Compound & Case & Method & Remark & (+2/+1) charge transition level above the VBM of amorphous In$_{2}$O$_{3}$ [eV] & (+1/0) charge transition level above the VBM of amorphous In$_{2}$O$_{3}$ [eV] \\
\hline
V_O–2Cl complex near the interface of a-HfO$_{2}$ on a-In$_{2}$O$_{3}$ & depth in a-In$_{2}$O$_{3}$ = 0.6 Å, relative to interface 1 & r2SCAN & one site in one model; a metastable level in HSE06; the glass itself may hold the carrier; includes a wider rearrangement of the stack; the same calculation in HSE06 missed its lab check & 0.48 & 0.37 \\